Simulation summary

DFT-r2SCAN gives a neutral Cu vacancy in TlCuZrS3 [Cmcm] a total magnetic moment change ΔM upon vacancy formation of 0.00 μB. DFT-r2SCAN predicts that a neutral N vacancy in YHf2N2 [R-3m] has a total magnetic moment change ΔM upon vacancy formation of 0.00 μB. DFT-r2SCAN predicts that a neutral V$_{N}$ center in CsBa$_{7}$Hf$_{8}$N$_{16}$ [Amm2, No. 38] has a total magnetic moment change ΔM upon vacancy formation of 0.98 μB. DFT-r2SCAN predicts that a neutral V$_{Mg}$ center in Ag$_{4}$Mg$_{8}$ZnAl$_{3}$Te$_{16}$ [Pm, No. 6] has a total magnetic moment change ΔM upon vacancy formation of 0.79 μB. r²SCAN+rVV10 gives a neutral V$_{I}$ center in CoSc$_{2}$SbI$_{2}$ [P3m1, No. 156] a total magnetic moment change ΔM upon vacancy formation of 1 μB. DFT-r2SCAN gives a neutral O monovacancy (V_O) in Ag3BiAl4O12 [Im-3] a total magnetic moment change ΔM upon vacancy formation of 0.00 μB. r²SCAN+rVV10 predicts that a neutral V$_{Se}$ center in ScInSe$_{2}$ [R-3m, No. 166] has a total magnetic moment change ΔM upon vacancy formation of 0.00 μB. DFT-r2SCAN predicts that a neutral V$_{Pt}$ center in TaPtAl [F-43m, No. 216] has a total magnetic moment change ΔM upon vacancy formation of 0.00 μB. r²SCAN+rVV10 gives a neutral V$_{Bi}$ center in BaSn$_{2}$Bi [R-3m, No. 166] a total magnetic moment change ΔM upon vacancy formation of 0.00 μB. DFT-r2SCAN gives a neutral V$_{Ir}$ center in Ir$_{2}$Ga [Pm, No. 6] a total magnetic moment change ΔM upon vacancy formation of 0.00 μB. DFT-r2SCAN predicts that a neutral V$_{Ga}$ center in chalcopyrite In$_{0.5}$Ga$_{0.5}$As has a total magnetic moment change ΔM upon vacancy formation of 0.00 μB. DFT-HSE06 predicts that a neutral V$_{O}$ center in Y$_{2}$Cu$_{2}$O$_{5}$ [Pna2$_{1}$, No. 33] has a total magnetic moment change ΔM upon vacancy formation of 2 μB. DFT-r2SCAN predicts that a neutral V$_{S}$ center in BaLaCuS$_{3}$ [Pnma, No. 62] has a total magnetic moment change ΔM upon vacancy formation of 0.00 μB. DFT-r2SCAN predicts that a neutral Hg vacancy in Zr3AgHg2 [Cmmm] has a total magnetic moment change ΔM upon vacancy formation of 0.96 μB. r²SCAN+rVV10 gives a neutral V$_{Cd}$ center in CsCdAl$_{2}$As$_{3}$ [Ama2, No. 40] a total magnetic moment change ΔM upon vacancy formation of 0.45 μB. DFT-r2SCAN predicts that a neutral V$_{O}$ center in pyrochlore La$_{2}$Hf$_{2}$O$_{7}$ [Fd-3m, No. 227] has a total magnetic moment change ΔM upon vacancy formation of 0.00 μB. DFT-r2SCAN gives a neutral V$_{In}$ center in Zr$_{10}$Ni$_{4}$Pt$_{6}$In$_{6}$Sb$_{3}$Te [P1, No. 1] a total magnetic moment change ΔM upon vacancy formation of 0.77 μB. r²SCAN+D4 predicts that a neutral V$_{N}$ center in Ho$_{3}$N$_{2}$ [P-3m1, No. 164] (remark: 4f moments left out) has a total magnetic moment change ΔM upon vacancy formation of 0.00 μB. DFT-r2SCAN predicts that a neutral V$_{N}$ center in MgScHfN$_{3}$ [Imm2, No. 44] has a total magnetic moment change ΔM upon vacancy formation of 0.00 μB. DFT-r2SCAN predicts that a neutral C vacancy in UTaC2 [P63/mmc] has a total magnetic moment change ΔM upon vacancy formation of 1.43 μB. r²SCAN+rVV10 gives a neutral V$_{Y}$ center in Y$_{2}$MgPo$_{4}$ [Pnma, No. 62] (remark: unsure) a total magnetic moment change ΔM upon vacancy formation of 0.00 μB. DFT-r2SCAN predicts that a neutral V$_{Se}$ center in Ti$_{4}$MoSe$_{4}$ [I4/m, No. 87] has a total magnetic moment change ΔM upon vacancy formation of 0.00 μB. DFT-r2SCAN predicts that a neutral V$_{N}$ center in U$_{3}$ZrN$_{4}$ [Cmmm, No. 65] has a total magnetic moment change ΔM upon vacancy formation of 0.86 μB. DFT-r2SCAN predicts that a neutral V$_{In}$ center in Zr$_{7}$RhInAl [P4mm, No. 99] has a total magnetic moment change ΔM upon vacancy formation of 0.00 μB. DFT-r2SCAN gives a neutral Fe vacancy in Ti2FeCo3GaGe [P4/nmm] a total magnetic moment change ΔM upon vacancy formation of 1.9 μB. r²SCAN+U predicts that a neutral V$_{O}$ center in neodymium orthoferrite (NdFeO$_{3}$) (remark: 4f moments left out) has a total magnetic moment change ΔM upon vacancy formation of 0.00 μB. r²SCAN+U gives a neutral V$_{O}$ center in KFe$_{3}$(SO$_{4}$)$_{2}$(OH)$_{6}$ [R-3m, No. 166] a total magnetic moment change ΔM upon vacancy formation of 0.00 μB. DFT-r2SCAN predicts that a neutral V$_{N}$ center in Nb$_{3}$N$_{5}$ [Cmcm, No. 63] has a total magnetic moment change ΔM upon vacancy formation of 0.00 μB. DFT-r2SCAN gives a neutral V$_{N}$ center in B$_{11}$C$_{12}$N$_{9}$ [P-6m2, No. 187] a total magnetic moment change ΔM upon vacancy formation of 1 μB. DFT-r2SCAN gives a neutral Pd vacancy in Pd5Pb3 [C2/c] a total magnetic moment change ΔM upon vacancy formation of 0.00 μB. r²SCANh gives a neutral V$_{O}$ center in Hg$_{2}$Ta$_{2}$O$_{7}$ pyrochlore a total magnetic moment change ΔM upon vacancy formation of 0.00 μB. r²SCAN+rVV10 gives a neutral Zn vacancy in Cs4ZnSe3 [P21/m] a total magnetic moment change ΔM upon vacancy formation of 0.00 μB.